crystal & symmetry & theory & remark & result \\
\hline
Zr(HPO4)2 & I41cd & r²SCAN shifted to the HSE06 gap & - & RI (long-wavelength limit) 1.59; high-frequency relative permittivity 2.52; refractive index at a wavelength of 589 nm 1.60; long-wavelength birefringence 0.028; optical anisotropy Δn (589 nm) 0.029; V-number 53 \\
praseodymium zirconate & #227 & r²SCAN shifted to the HSE06 gap & 4f levels left out & RI (long-wavelength limit) 2.03; high-frequency relative permittivity 4.12; refractive index at a wavelength of 589 nm 2.07; V-number 40; lowest photon energy with direct absorption coefficient α$_{dir}$ ≥ 1 μm⁻¹ 5.89 eV; calculated optical absorption onset relative to E$_{g}$ 0.61 eV \\